{"compound": "PbSnHf4As6", "space_group": "I-42m, No. 121", "system": "in the Hf4PbGeAs6 lattice", "method": "rMS-RPBEl", "DOS near E_F (about ±0.4 eV) [states/eV per atom]": 0.378}
{"compound": "ordered Ba0.25Sr0.5Ca0.25Te", "space_group": "P2/m, No. 10", "system": "-0.5% (100) biaxial strain", "method": "PBEsol", "E_strained − E_unstrained [meV/atom]": 0.317, "half-trace of the in-plane stress tensor (compression negative) [GPa]": -0.281}
{"compound": "Sn2Zn2LaBa", "space_group": "P-3m1, No. 164", "method": "vdW-DF3-opt2", "DOS near E_F (about ±0.2 eV) [states/eV per atom]": 0.486}
{"compound": "Cu3NaSSe", "space_group": "P3m1, No. 156", "method": "HSE06", "bulk modulus K [GPa]": 18}
{"compound": "RhIr", "space_group": "R-3m, No. 166", "method": "HSE06", "remark": "doubtful: it includes the strain energy of another functional's geometry", "formation energy per atom [eV per atom]": -0.02}
{"compound": "AgLi2Y3", "space_group": "P4/mmm, No. 123", "method": "HISS+SOC", "atomic volume [A^3/atom]": 25.6}
{"compound": "GaIn2Ca3", "space_group": "Cmmm, No. 65", "method": "PET-MAD-S 1.6 (machine-learned potential)", "remark": "without LO-TO splitting", "ω_max(Γ) [cm-1]": 196}
{"compound": "iron mononitride", "space_group": "I4/mmm, No. 139", "method": "PBEsol+SOC", "DOS near E_F (about ±0.4 eV) [states/eV per atom]": 1.146, "maximum site-projected spin moment [μ_B]": 1.984, "maximum absolute local orbital moment [μ_B]": 0.039}
{"compound": "Al2In4PAs5", "space_group": "P3m1, No. 156", "method": "WC", "average electron effective mass [m_0]": 0.03}
{"compound": "Al2Ag2Mg", "space_group": "C2/m, No. 12", "method": "r²SCAN", "a-axis length [Å]": 13.26, "b [Å]": 4.453, "c-axis lattice parameter [Å]": 3.023, "ρ [g/cc]": 5.602, "mean nearest-neighbor separation [Å]": 2.724, "interaxial angle β in the conventional cell [degrees]": 102.5}
{"compound": "copper(I) nitrate", "space_group": "R-3c, No. 167", "method": "HSE06", "calculated electronic band gap [eV]": 1.46}
{"compound": "AlGa3N4", "space_group": "Amm2", "method": "LDA", "largest normal-mode wavenumber at the simulation cell's Brillouin-zone center [cm-1]": 766.1, "energy of mixing ΔE_mix (reference states: GaN and AlN, both in space group P42/mnm) [meV/atom]": 4.739}
{"compound": "Al4CuAg", "space_group": "P3m1, No. 156", "method": "r²SCAN+D3(BJ)", "atomic volume [A^3/atom]": 15.1}
{"compound": "ordered Mg0.5Zn0.5Se0.75S0.25", "space_group": "Pc, No. 7", "method": "r²SCAN", "formation energy per atom [eV per atom]": -1.19}
{"compound": "AlZnSm2", "space_group": "Cmmm, No. 65", "method": "PBEsol", "DOS near E_F (about ±0.4 eV) [states/eV per atom]": 3.735, "spin polarization around the Fermi energy [%]": 83.15, "maximum site-projected spin moment [μ_B]": 5.644}
{"compound": "Ba2HgTe2F2", "space_group": "P-4m2", "method": "SevenNet-0 (machine-learned potential)", "bulk modulus K [GPa]": 32}
{"compound": "RhAgS2", "space_group": "P3m1, No. 156", "method": "SCAN", "formation energy per atom [eV per atom]": -0.41}
{"compound": "Ga2BP3", "space_group": "Cmc21", "system": "+1.5% uniaxial strain along [010]", "method": "r²SCAN", "E_strained − E_unstrained [meV/atom]": 2.465, "uniaxial stress (+ tensile, − compressive) [GPa]": 3.084}
{"compound": "CuKCs4O2Se", "space_group": "P4/mmm, No. 123", "method": "HSE06", "calculated minimum direct energy gap [eV]": 2.087}
{"compound": "MoSrF6", "space_group": "C2/m, No. 12", "system": "under biaxial strain of +1.5% in the (100) plane, other dimensions fixed", "method": "PBEsol", "mean nearest-neighbor separation [Å]": 2.024, "shortest bond length from F to its first coordination sphere [Å]": 1.922, "maximum distance from F to its first-shell neighbors [Å]": 1.976}
{"compound": "HfPd5", "space_group": "Cmmm", "method": "optB88-vdW", "calculated electronic band gap [eV]": 0.00}
{"compound": "2H-molybdenum ditelluride", "space_group": "P6_3/mmc, No. 194", "system": "P = 2 GPa", "method": "r²SCAN+rVV10", "a-axis length [Å]": 3.515, "c-axis lattice parameter [Å]": 13.79, "ρ [g/cc]": 7.903, "mean nearest-neighbor separation [Å]": 2.713, "shortest bond length from Te to its first coordination sphere [Å]": 2.713, "maximum distance from Te to its first-shell neighbors [Å]": 2.713, "expt.": "MoTe2 (2H, P63/mmc) at ambient pressure: a = 3.517 Å; MoTe2 (P63/mmc) at ambient pressure: density 7.7 g/cm³"}
{"compound": "PtRu3GeSi3", "space_group": "P4mm, No. 99", "method": "r²SCAN", "atomic volume [A^3/atom]": 13.1}
{"compound": "Al2SSe2", "space_group": "Cm", "method": "r²SCAN", "⟨d_NN⟩ (Al site, 4-fold coordination) [Å]": 2.355}